crystal, symmetry, theory, result
orthorhombic Ca6ZnIn5, Cmmm, DFT (r2SCAN), nearest-neighbour Ca–Zn distance 3.24 angstrom; nearest-neighbour Ca–In distance 3.27 angstrom
tetragonal Y4Ga2N, I4/mmm, DFT (r2SCAN), nearest-neighbour Y–N distance 2.32 angstrom; nearest-neighbour Y–Ga distance 2.96 angstrom
orthorhombic Ti6VGa, Amm2, DFT (r2SCAN), nearest-neighbour Ti–V distance 2.75 angstrom; Ti–Ti nearest-neighbor distance 2.78 angstrom; nearest-neighbour Ti–Ga distance 2.79 angstrom
monoclinic Fr2Se2O5, Cm, r²SCAN+rVV10, nearest-neighbour Se–O distance 1.66 angstrom; nearest-neighbour Fr–O distance 3.07 angstrom
trigonal Cs3Pb2F9, P-3m1, DFT (r2SCAN), nearest-neighbour Pb–F distance 2.14 angstrom; nearest-neighbour Cs–F distance 3.20 angstrom
monoclinic ScPu2Cl6, C2/m, r²SCAN+rVV10, nearest-neighbour Sc–Cl distance 2.51 angstrom; nearest-neighbour Pu–Cl distance 2.80 angstrom
monoclinic Y4NiSb, P21/m, DFT (r2SCAN), nearest-neighbour Y–Ni distance 2.60 angstrom; nearest-neighbour Y–Sb distance 3.11 angstrom
tetragonal AcMgZn2In, I-4m2, DFT (r2SCAN), Zn–Zn nearest-neighbor distance 2.51 angstrom; nearest-neighbour Mg–Zn distance 2.80 angstrom; nearest-neighbour Zn–In distance 2.80 angstrom; nearest-neighbour Ac–Zn distance 3.43 angstrom
CsYCdCl6, P312, r²SCAN+rVV10, nearest-neighbour Cd–Cl distance 2.63 angstrom; nearest-neighbour Y–Cl distance 2.64 angstrom; nearest-neighbour Cs–Cl distance 3.43 angstrom
KPbTbCl6, P-31c, r²SCAN+rVV10, nearest-neighbour Tb–Cl distance 2.65 angstrom; nearest-neighbour Pb–Cl distance 2.89 angstrom; nearest-neighbour K–Cl distance 3.10 angstrom
orthorhombic CaLaNiIr, Amm2, DFT (r2SCAN), nearest-neighbour Ni–Ir distance 2.43 angstrom; nearest-neighbour La–Ni distance 2.99 angstrom; nearest-neighbour Ca–Ir distance 3.01 angstrom
tetragonal Sc2Ni9Cu, P4/mmm, DFT (r2SCAN), nearest-neighbour Ni–Cu distance 2.46 angstrom; Ni–Ni nearest-neighbor distance 2.46 angstrom; nearest-neighbour Sc–Ni distance 2.57 angstrom
CsNbSBr4, C2, r²SCAN+rVV10, nearest-neighbour Nb–S distance 2.15 angstrom; nearest-neighbour Nb–Br distance 2.52 angstrom; nearest-neighbour Cs–Br distance 3.71 angstrom
V6MoAl, Pm-3, DFT (r2SCAN), V–V nearest-neighbor distance 2.38 angstrom; nearest-neighbour V–Mo distance 2.68 angstrom; nearest-neighbour V–Al distance 2.69 angstrom
monoclinic C6H6N2OS2, P21, r²SCAN+rVV10, nearest-neighbour H–N distance 1.01 angstrom; nearest-neighbour C–H distance 1.08 angstrom; C–C nearest-neighbor distance 1.38 angstrom; nearest-neighbour C–N distance 1.38 angstrom; nearest-neighbour O–S distance 1.48 angstrom; nearest-neighbour N–S distance 1.53 angstrom
CsCa2Cl5, Immm, r²SCAN+rVV10, nearest-neighbour Ca–Cl distance 2.71 angstrom; nearest-neighbour Cs–Cl distance 3.51 angstrom